Computed values

- Si-N cleavage reaction in the SiN_x wet etch by aqueous HF (model cluster Si(NHSiH3)2(OH)-NHSiH3), explicit solvation by 3 further H2O, 1 mol dm⁻³ etchant, by an associative mechanism: PBE0-D3(BJ)/SMD//B3LYP-D4 (remark: this method missed its lab check; ωB97M-V's Si-N barriers are far below those from measured etch rates) free energy of activation ΔG_act (25 °C, max. rise from reactants or any prior minimum) 53.4 kJ mol⁻¹, common logarithm of the transition-state theory (TST) rate per bond per second in 1 molar etchant at 25 °C 3.4
- the aqueous cleavage of the Ge-Ge bond of GeH2(GeH3)-GeH3 (a cluster model of germanium) by HCl, 3 further explicit waters, etchant at 1 mol/L, its parts already together, direct path with no adduct: LC-ωPBE-D3(BJ)/SMD//B3LYP-D4 (remark: this method missed its lab check; ωB97M-V's barriers for Ge and SiGe are far above those from measured etch rates) free energy of activation ΔG_act (25 °C, max. rise from reactants or any prior minimum) 150.2 kJ mol⁻¹, log10(k_Eyring/s⁻¹) per bond at 25 °C with 1 mol/L pre-associated etchant -13.5
- HO2⁻-mediated Si–H bond oxidation of the SiGe model cluster Si(GeH3)2(OH)–H in aqueous solution, 3 extra explicit H2O, [etchant] = 1 M, multistep oxidation pathway: PBE0-D3(BJ)/SMD//B3LYP-D4 (remark: this method missed its lab check) free energy of activation ΔG_act (25 °C, max. rise from reactants or any prior minimum) 56.5 kJ mol⁻¹, common logarithm of the transition-state theory (TST) rate per bond per second in 1 molar etchant at 25 °C 2.9
- aqueous cleavage of the Ge-S bond of Ge(OH)3-SGeH3 (a cluster model of sulfur-passivated germanium) by HF, explicit solvation by 3 further H2O, 1 mol dm⁻³ etchant, by an associative mechanism: ωB97M-V/SMD//B3LYP-D4 (remark: this method missed its lab check; a lower path may exist) free energy of activation ΔG_act (25 °C, max. rise from reactants or any prior minimum) 79.9 kJ mol⁻¹, common logarithm of the transition-state theory (TST) rate per bond per second in 1 molar etchant at 25 °C -1.2, base-10 logarithm of the second-order rate constant per bond in L/(mol·s) from the Eyring equation at 25 °C and infinite dilution -1.2
- Si nitride Si-N bond cleavage by OH⁻ (Si(NH2)2(OH)-N(SiH3)2 cluster, aqueous phase), 1 M etchant, 3 more waters treated explicitly, associative channel, distinct from the lowest-lying path found: ωB97M-V/C-PCM//B3LYP-D4 (remark: this method missed its lab check; ωB97M-V's Si-N barriers are far below those from measured etch rates) free energy of activation ΔG_act (25 °C, max. rise from reactants or any prior minimum) 61.3 kJ mol⁻¹
- Si–N bond cleavage in Si(NHSiH3)(OSiH3)(OH)-NHSiH3 (silicon oxynitride cluster model) via acid hydrolysis with H3O⁺ in water, explicit solvation by 3 further H2O, 1 mol dm⁻³ etchant, by an associative mechanism: ωB97M-V/C-PCM//B3LYP-D4 (remark: this method missed its lab check; ωB97M-V's Si-N barriers are far below those from measured etch rates) free energy of activation ΔG_act (25 °C, max. rise from reactants or any prior minimum) 52.3 kJ mol⁻¹, common logarithm of the transition-state theory (TST) rate per bond per second in 1 molar etchant at 25 °C 3.6
- aqueous cleavage of the Si-O bond of SiF3-OH by OH⁻, 1 M etchant, 3 more waters treated explicitly, associative channel, distinct from the lowest-lying path found: ωB97M-V/C-PCM//B3LYP-D4 (remark: this method missed its lab check) free energy of activation ΔG_act (25 °C, max. rise from reactants or any prior minimum) 73.0 kJ mol⁻¹
- aqueous-phase Si–O bond-breaking reaction between H3PO4 and Si(OH)3-OH, 1 M etchant, 3 more waters treated explicitly, associative channel, distinct from the lowest-lying path found: ωB97M-V/C-PCM//B3LYP-D4 (remark: this method missed its lab check) free energy of activation ΔG_act (25 °C, max. rise from reactants or any prior minimum) 61.9 kJ mol⁻¹
- hydrolysis of the Ge-Ge bond in Ge(OH)3-GeH3 (a cluster model of germanium) in aqueous solution, microsolvated by 3 additional waters, in pure water, associative channel: ωB97M-V/SMD//B3LYP-D4 (remark: this method missed its lab check; ωB97M-V's barriers for Ge and SiGe are far above those from measured etch rates) free energy of activation ΔG_act (25 °C, max. rise from reactants or any prior minimum) 160.3 kJ mol⁻¹, lg(k/s⁻¹) per bond from Eyring theory in pure H2O at 25 °C -15.3
- splitting in aqueous solution, by the F⁻ anion with the NH4⁺ cation, of the Si–N bond in the Si(NH2)3-NH2 cluster used to model silicon nitride, with 3 extra water molecules treated explicitly, 1 mol L⁻¹ preassembled etchant, via an associative pathway: DLPNO-CCSD(T)/CBS//B3LYP-D4 plus ωB97M-V/SMD solvation (remark: this method missed its lab check; ωB97M-V's Si-N barriers are far below those from measured etch rates) free energy of activation ΔG_act (25 °C, max. rise from reactants or any prior minimum) 42.5 kJ mol⁻¹, log10(k_Eyring/s⁻¹) per bond at 25 °C with 1 mol/L pre-associated etchant 5.3
- the aqueous cleavage of the Si-N bond of Si(CH2SiH3)(OH)2-NHSiH3 (a cluster model of SiCN) by water (helped by H3PO4), 3 further explicit waters, etchant at 1 mol/L, associative path: ωB97M-V/SMD//B3LYP-D4 (remark: this method missed its lab check; ωB97M-V's Si-N barriers are far below those from measured etch rates) free energy of activation ΔG_act (25 °C, max. rise from reactants or any prior minimum) 41.8 kJ mol⁻¹, common logarithm of the transition-state theory (TST) rate per bond per second in 1 molar etchant at 25 °C 5.5, base-10 logarithm of the second-order rate constant per bond in L/(mol·s) from the Eyring equation at 25 °C and infinite dilution 5.5
- the aqueous cleavage of the B-O bond of BF2-OSi(OH)3 (a cluster model of borosilicate glass) by H3PO4, 3 further explicit waters, etchant at 1 mol/L, associative path: LC-ωPBE-D3(BJ)/SMD//B3LYP-D4 (remark: this method missed its lab check; rough, as its top isn't a saddle) free energy of activation ΔG_act (25 °C, max. rise from reactants or any prior minimum) 80.1 kJ mol⁻¹, common logarithm of the transition-state theory (TST) rate per bond per second in 1 molar etchant at 25 °C -1.2
- water-induced Si–Ge bond scission in aqueous Si(GeH3)3-GeH3 (a molecular model of SiGe), 3 additional explicit water molecules, pure water, direct pathway without an adduct: r2SCAN-D4/SMD//B3LYP-D4 (remark: this method missed its lab check; rough, as its top isn't a saddle; ωB97M-V's barriers for Ge and SiGe are far above those from measured etch rates) free energy of activation ΔG_act (25 °C, max. rise from reactants or any prior minimum) 140.2 kJ mol⁻¹, lg(k/s⁻¹) per bond from Eyring theory in pure H2O at 25 °C -11.8
- the aqueous cleavage of the Sb-O bond of Sb(OH)2-OSb(OH)2 (a cluster model of the native oxide of a III-V compound of Sb) by OH⁻, 3 further explicit waters, etchant at 1 mol/L, an alternative to the lowest path found, associative path: LC-ωPBE-D3(BJ)/SMD//B3LYP-D4 (remark: this method missed its lab check) free energy of activation ΔG_act (25 °C, max. rise from reactants or any prior minimum) 32.3 kJ mol⁻¹
- the aqueous cleavage of the Si-Ge bond of SiH(GeH3)2-GeH3 (a cluster model of SiGe) by HF2⁻, 3 further explicit waters, etchant at 1 mol/L, associative path: LC-ωPBE-D3(BJ)/SMD//B3LYP-D4 (remark: this method missed its lab check; rough, as its top isn't a saddle; ωB97M-V's barriers for Ge and SiGe are far above those from measured etch rates) free energy of activation ΔG_act (25 °C, max. rise from reactants or any prior minimum) 116.1 kJ mol⁻¹, common logarithm of the transition-state theory (TST) rate per bond per second in 1 molar etchant at 25 °C -7.5
- the aqueous oxidation of the Si-Si bond of SiH2(SiH3)-SiH3 (a cluster model of silicon) by ClO⁻, 3 further explicit waters, etchant at 1 mol/L, multistep oxidation: PBE0-D3(BJ)/SMD//B3LYP-D4 (remark: this method missed its lab check) free energy of activation ΔG_act (25 °C, max. rise from reactants or any prior minimum) 55.3 kJ mol⁻¹, common logarithm of the transition-state theory (TST) rate per bond per second in 1 molar etchant at 25 °C 3.1
- HCl attack on Ga(OH)2(H2O)–OZn(OH)(H2O)2 with rupture of the Ga–O bond in aqueous solution (molecular model of indium, gallium, zinc or tin oxides such as IGZO or ITO), via initial addition of the incoming ligand to the metal, 1 M etchant as a preformed complex, 3 added explicit waters: LC-ωPBE-D3(BJ)/SMD//B3LYP-D4 (remark: this method missed its lab check; the metal has fewer neighbors than in many solids, so may react far more easily than its film; the metal may hold too few waters; ωB97M-V's barriers on metals are below measured ones; forms with a further bridge, which can be much lower, were left out) free energy of activation ΔG_act (25 °C, max. rise from reactants or any prior minimum) 39.7 kJ mol⁻¹, log10(k_Eyring/s⁻¹) per bond at 25 °C with 1 mol/L pre-associated etchant 5.8
- H3PO4-assisted hydrolysis of the Si–N bond in the silicon nitride cluster model Si(NHSiH3)2(OH)-NHSiH3 in aqueous solution, 1 M etchant, 3 more waters treated explicitly, associative channel, distinct from the lowest-lying path found: ωB97M-V/SMD//B3LYP-D4 (remark: this method missed its lab check; ωB97M-V's Si-N barriers are far below those from measured etch rates) free energy of activation ΔG_act (25 °C, max. rise from reactants or any prior minimum) 63.9 kJ mol⁻¹
- B-O bond-breaking reaction in wet etching of borosilicate glass (modeled as a B(OH)2-OSi(OH)3 cluster) by aqueous HCl, with 3 additional explicit waters, etchant as a preformed complex at 1 M, direct adduct-free alternative to the lowest pathway located: ωB97M-V/C-PCM//B3LYP-D4 (remark: this method missed its lab check) free energy of activation ΔG_act (25 °C, max. rise from reactants or any prior minimum) 90.0 kJ mol⁻¹
- splitting of the Si–Si bond of the SiGe model cluster Si(GeH3)2(OH)-SiH3 in water with HF2⁻ as the etching species, 1 M etchant, 3 more waters treated explicitly, associative channel, distinct from the lowest-lying path found: LC-ωPBE-D3(BJ)/SMD//B3LYP-D4 (remark: this method missed its lab check) free energy of activation ΔG_act (25 °C, max. rise from reactants or any prior minimum) 100.5 kJ mol⁻¹
- Ge–H bond oxidation in GeH(GeH3)2-H (Ge cluster model) by aqueous HO2⁻, 1 further explicit water, etchant at 1 mol/L, one-step oxidation: ωB97M-V/SMD//B3LYP-D4 (remark: this method missed its lab check; probably too high, as this functional overestimates saddles with a long O-O bond; with so few waters the separated reactants lie too high, so the etchant seems too reactive; ωB97M-V's barriers for Ge and SiGe are far above those from measured etch rates) free energy of activation ΔG_act (25 °C, max. rise from reactants or any prior minimum) 128.7 kJ mol⁻¹, common logarithm of the transition-state theory (TST) rate per bond per second in 1 molar etchant at 25 °C -9.8, base-10 logarithm of the second-order rate constant per bond in L/(mol·s) from the Eyring equation at 25 °C and infinite dilution -9.8
- aqueous cleavage of the B-O bond of B(OH)2-OSi(OH)3 (a cluster model of borosilicate glass) by water (helped by NH4⁺), 1 M etchant, 3 more waters treated explicitly, associative channel, distinct from the lowest-lying path found: ωB97M-V/C-PCM//B3LYP-D4 (remark: this method missed its lab check) free energy of activation ΔG_act (25 °C, max. rise from reactants or any prior minimum) 78.8 kJ mol⁻¹
- HF-mediated Si–O bond scission in the SiO2 model cluster Si(OSiH3)(OH)2-OH in water, 1 M etchant, 3 more waters treated explicitly, associative channel, distinct from the lowest-lying path found: r2SCAN-D4/SMD//B3LYP-D4 (remark: this method missed its lab check) free energy of activation ΔG_act (25 °C, max. rise from reactants or any prior minimum) 56.3 kJ mol⁻¹
- Si–N bond cleavage in Si(OH)3-NH2 (silicon nitride cluster model) via acid hydrolysis with aqueous H3O⁺, explicit solvation by 3 further H2O, 1 mol dm⁻³ etchant, by an associative mechanism: DLPNO-CCSD(T)/CBS//B3LYP-D4 plus ωB97M-V/SMD solvation (remark: this method missed its lab check; ωB97M-V's Si-N barriers are far below those from measured etch rates) free energy of activation ΔG_act (25 °C, max. rise from reactants or any prior minimum) 32.7 kJ mol⁻¹, common logarithm of the transition-state theory (TST) rate per bond per second in 1 molar etchant at 25 °C 7.1
- the aqueous cleavage of the Si-O bond of Si(OH)3-OPO(OH)2 (a cluster model of phosphosilicate glass) by water (helped by H3PO4), 3 further explicit waters, etchant at 1 mol/L, associative path: ωB97M-V/C-PCM//B3LYP-D4 (remark: this method missed its lab check) free energy of activation ΔG_act (25 °C, max. rise from reactants or any prior minimum) 43.3 kJ mol⁻¹, common logarithm of the transition-state theory (TST) rate per bond per second in 1 molar etchant at 25 °C 5.2
- the aqueous cleavage of the Si-O bond of Si(OH)3-OPO(OH)2 (a cluster model of phosphosilicate glass) by HF, 3 further explicit waters, etchant at 1 mol/L, an alternative to the lowest path found, associative path: DLPNO-CCSD(T)/CBS//B3LYP-D4 plus ωB97M-V/SMD solvation (remark: this method missed its lab check) free energy of activation ΔG_act (25 °C, max. rise from reactants or any prior minimum) 45.1 kJ mol⁻¹
- Si–O scission (cluster: Si(CH3)3-OSiH3, model for: low-k OSG, etchant: aq. OH⁻), explicit solvation by 3 further H2O, 1 mol dm⁻³ etchant, by an associative mechanism: PBE0-D3(BJ)/SMD//B3LYP-D4 (remark: this method missed its lab check) free energy of activation ΔG_act (25 °C, max. rise from reactants or any prior minimum) 77.8 kJ mol⁻¹, common logarithm of the transition-state theory (TST) rate per bond per second in 1 molar etchant at 25 °C -0.8
- the aqueous cleavage of the Si-N bond of Si(NH2)F2-NH2 (a cluster model of silicon nitride) by HF with H3O⁺, 3 further explicit waters, etchant at 1 mol/L, its parts already together, an alternative to the lowest path found, associative path: DLPNO-CCSD(T)/CBS//B3LYP-D4 plus ωB97M-V/SMD solvation (remark: this method missed its lab check; rough, as a constrained structure stands in for a saddle; ωB97M-V's Si-N barriers are far below those from measured etch rates) free energy of activation ΔG_act (25 °C, max. rise from reactants or any prior minimum) 78.3 kJ mol⁻¹
- aqueous YCl2(H2O)-OY(OH)2(H2O) + F⁻ reaction (Y–O cleavage, Y2O3 cluster model), 3 additional explicit water molecules, 1 M etchant, alternative to the lowest pathway found, incoming group binds to the metal first: ωB97M-V/C-PCM//B3LYP-D4 (remark: this method missed its lab check; the metal has fewer neighbors than in many solids, so may react far more easily than its film; the metal may hold too few waters; ωB97M-V's barriers on metals are below measured ones; forms with a further bridge, which can be much lower, were left out) free energy of activation ΔG_act (25 °C, max. rise from reactants or any prior minimum) 70.9 kJ mol⁻¹
- H3PO4-assisted hydrolysis of the Si–N bond in the silicon nitride cluster model SiF3-N(SiH3)2 in aqueous solution, 1 M etchant, 3 more waters treated explicitly, associative channel, distinct from the lowest-lying path found: LC-ωPBE-D3(BJ)/SMD//B3LYP-D4 (remark: this method missed its lab check; ωB97M-V's Si-N barriers are far below those from measured etch rates) free energy of activation ΔG_act (25 °C, max. rise from reactants or any prior minimum) 48.8 kJ mol⁻¹
- aqueous cleavage of the Ge-Si bond of Ge(OSiH3)(SiH3)2-SiH3 (a cluster model of SiGe under its native oxide) by water, 3 additional explicit water molecules, pure water, direct pathway without an adduct: PBE0-D3(BJ)/SMD//B3LYP-D4 (remark: this method missed its lab check; ωB97M-V's barriers for Ge and SiGe are far above those from measured etch rates) free energy of activation ΔG_act (25 °C, max. rise from reactants or any prior minimum) 160.6 kJ mol⁻¹, lg(k/s⁻¹) per bond from Eyring theory in pure H2O at 25 °C -15.3
- aqueous cleavage of the Si-O bond of Si(OH)3-OB(OH)3⁻ (a cluster model of borosilicate glass) by water, microsolvated by 3 additional waters, in pure water, associative channel: ωB97M-V/C-PCM//B3LYP-D4 (remark: this method missed its lab check) free energy of activation ΔG_act (25 °C, max. rise from reactants or any prior minimum) 118.1 kJ mol⁻¹, lg(k/s⁻¹) per bond from Eyring theory in pure H2O at 25 °C -7.9